Computed values

## ZrO2 (space group P42/nmc), +2% uniaxial strain along [100], other dimensions held
PET-OMAD-S (machine-learned potential) results
energy relative to the unstrained structure: 4.801 meV atom⁻¹
uniaxial stress σ (positive in tension): 6.857 GPa

## orthorhombic Al3PAs2 (space group Imm2, No. 44), +1% uniaxial strain along [010]
GFN1-xTB (tight binding) results
energy relative to the unstrained structure: 0.567 meV atom⁻¹
uniaxial stress σ (positive in tension): 0.834 GPa

## orthorhombic Hf3ZrO8 (space group Amm2, No. 38), -2.4% uniaxial strain along [010]
LDA results
remark: doubtful: it includes the strain energy of another functional's geometry
energy relative to the unstrained structure: 3.241 meV atom⁻¹

## WC-type niobium mononitride (space group P-6m2, No. 187), -1.6% biaxial strain in the (10-10) plane
PET-OMat-S (machine-learned potential) results
energy relative to the unstrained structure: 12.90 meV atom⁻¹
average of the two in-plane principal stresses (tension taken as positive): -12.05 GPa

## galena (lead sulphide), +3.6% shear strain between [001] and [110]
PET-MAD-S 1.6 (machine-learned potential) results
energy relative to the unstrained structure: 1.715 meV atom⁻¹
shear stress: 0.580 GPa

## rhombohedral Zr2Rh4AlSb (space group R-3m, No. 166), +2% biaxial strain in the (0001) plane
MACE-MPA-0 (machine-learned potential) results
energy relative to the unstrained structure: 11.15 meV atom⁻¹
average of the two in-plane principal stresses (tension taken as positive): 5.223 GPa

## monoclinic GeSi2 (space group Cm, No. 8), -2% uniaxial strain along [100]
PET-MAD-S 1.6 (machine-learned potential) results
energy relative to the unstrained structure: 3.639 meV atom⁻¹
uniaxial stress σ (positive in tension): -2.741 GPa

## orthorhombic silicon dioxide (space group P212121, No. 19), +1.5% biaxial strain in the (100) plane, other dimensions held
non-SCC DFTB (tight binding) results
energy relative to the unstrained structure: 1.404 meV atom⁻¹
average of the two in-plane principal stresses (tension taken as positive): 1.093 GPa

## tetragonal MgZn4O5 (space group I-4m2, No. 119), -4.5% biaxial strain in the (100) plane
SevenNet-0 (machine-learned potential) results
energy relative to the unstrained structure: 30.66 meV atom⁻¹
average of the two in-plane principal stresses (tension taken as positive): -8.592 GPa

## BaSrTi2O6 (space group P4/mmm), -1.2% biaxial strain in the (100) plane
GGA-PBE results
energy relative to the unstrained structure: 4.059 meV atom⁻¹
average of the two in-plane principal stresses (tension taken as positive): -4.112 GPa

## In2Ga3As5 (space group R3m), +1% biaxial strain in the (0001) plane
PW91 results
energy relative to the unstrained structure: 1.908 meV atom⁻¹
average of the two in-plane principal stresses (tension taken as positive): 1.119 GPa

## delta-molybdenum mononitride (space group P63mc, No. 186), -4.5% uniaxial strain along [0001], other dimensions held
GGA-PBEsol results
energy relative to the unstrained structure: 52.93 meV atom⁻¹
uniaxial stress σ (positive in tension): -39.23 GPa

## Ruddlesden–Popper Li2SrNb2O7 (space group I4/mmm, No. 139), +2% biaxial strain in the (001) plane
GGA-PBE results
energy relative to the unstrained structure: 9.064 meV atom⁻¹
average of the two in-plane principal stresses (tension taken as positive): 5.805 GPa

## orthorhombic Ta2NbN3 (space group Imm2, No. 44), +1.2% biaxial strain in the (001) plane
MACE-MPA-0 (machine-learned potential) results
energy relative to the unstrained structure: 4.626 meV atom⁻¹
average of the two in-plane principal stresses (tension taken as positive): 5.315 GPa

## tetragonal Sr2RuNbO6 (space group P4/mmm, No. 123), +2% uniaxial strain along [001], other dimensions held
SevenNet-0 (machine-learned potential) results
energy relative to the unstrained structure: 3.841 meV atom⁻¹
uniaxial stress σ (positive in tension): 4.537 GPa

## orthorhombic TaNb3N4 (space group Pmm2, No. 25), +1.5% uniaxial strain along [010]
CHGNet 0.3.0+D3(BJ) (machine-learned potential) results
energy relative to the unstrained structure: 2.056 meV atom⁻¹
uniaxial stress σ (positive in tension): 3.880 GPa

## monoclinic Cd3Se3O10 (space group P21, No. 4), -4.5% biaxial strain in the (010) plane, other dimensions held
GGA-PBEsol results
remark: doubtful
energy relative to the unstrained structure: 25.45 meV atom⁻¹

## monoclinic TaNb2CO2 (space group Cm, No. 8), +1.5% uniaxial strain along [010], other dimensions held
PET-OMat-S (machine-learned potential) results
energy relative to the unstrained structure: 3.177 meV atom⁻¹
uniaxial stress σ (positive in tension): 5.795 GPa

## M'-type yttrium tantalate, +1% biaxial strain in the (100) plane
AM05 results
energy relative to the unstrained structure: 2.042 meV atom⁻¹
average of the two in-plane principal stresses (tension taken as positive): 2.626 GPa

## hexagonal-diamond germanium, -2.4% biaxial strain in the (0001) plane
PET-MAD-S 1.6 (machine-learned potential) results
energy relative to the unstrained structure: 12.96 meV atom⁻¹
average of the two in-plane principal stresses (tension taken as positive): -3.957 GPa

## tetragonal MoGeSi (space group I4mm, No. 107), +2.4% biaxial strain in the (001) plane, other dimensions held
RPBE results
energy relative to the unstrained structure: 20.89 meV atom⁻¹
average of the two in-plane principal stresses (tension taken as positive): 8.942 GPa

## trigonal Sr3ZrTiRuO9 (space group P3m1, No. 156), -0.8% uniaxial strain along [0001]
MACE-MPA-0 (machine-learned potential) results
energy relative to the unstrained structure: 0.434 meV atom⁻¹
uniaxial stress σ (positive in tension): -1.320 GPa

## trigonal CoNiCu (space group P3m1, No. 156), -2% uniaxial strain along [1-100]
EAM (force field) results
energy relative to the unstrained structure: 2.817 meV atom⁻¹
uniaxial stress σ (positive in tension): -4.003 GPa

## tetragonal In2Fe2CSe (space group P4mm, No. 99), -0.8% biaxial strain in the (001) plane
PET-OMat-S (machine-learned potential) results
energy relative to the unstrained structure: 1.390 meV atom⁻¹
average of the two in-plane principal stresses (tension taken as positive): -1.511 GPa

## tetragonal MgPbO2 (space group P4/nmm, No. 129), +1.6% uniaxial strain along [001], other dimensions held
PET-OMAD-S (machine-learned potential) results
energy relative to the unstrained structure: 0.369 meV atom⁻¹
uniaxial stress σ (positive in tension): 0.351 GPa

## monoclinic Hf2ZrTiO8 (space group Cm, No. 8), +3% uniaxial strain along [001]
PET-OMat-S (machine-learned potential) results
energy relative to the unstrained structure: 9.141 meV atom⁻¹
uniaxial stress σ (positive in tension): 6.953 GPa

## bismuth(III) telluride, free-standing 2D crystal, +1% uniaxial strain along a shortest lattice vector
PET-OMat-S+D3(BJ) (machine-learned potential) results
energy relative to the unstrained structure: 0.473 meV atom⁻¹
2D uniaxial stress σ (positive in tension): 0.442 N/m

## monoclinic ZrTi2O6 (space group C2, No. 5), -1.5% biaxial strain in the (100) plane
CHGNet 0.3.0 (machine-learned potential) results
energy relative to the unstrained structure: 0.617 meV atom⁻¹
average of the two in-plane principal stresses (tension taken as positive): -0.312 GPa

## monoclinic GeSiN2O (space group Cc, No. 9), +2% uniaxial strain along [010], other dimensions held
BLYP results
energy relative to the unstrained structure: 2.964 meV atom⁻¹
uniaxial stress σ (positive in tension): 3.483 GPa

## Al2AsSb (space group R3m), -1.5% biaxial strain in the (0001) plane
PBE+D3 results
energy relative to the unstrained structure: 4.972 meV atom⁻¹
average of the two in-plane principal stresses (tension taken as positive): -2.054 GPa

## tetragonal Pb2NbTiO6 (space group P4/mmm, No. 123), +1.2% biaxial strain in the (110) plane
PET-OMat-S (machine-learned potential) results
energy relative to the unstrained structure: 3.111 meV atom⁻¹
average of the two in-plane principal stresses (tension taken as positive): 3.124 GPa

## orthorhombic Fe5Co3Ni2 (space group Cmmm, No. 65), +1% biaxial strain in the (001) plane
SevenNet-l3i5 (machine-learned potential) results
energy relative to the unstrained structure: 1.299 meV atom⁻¹
average of the two in-plane principal stresses (tension taken as positive): 1.762 GPa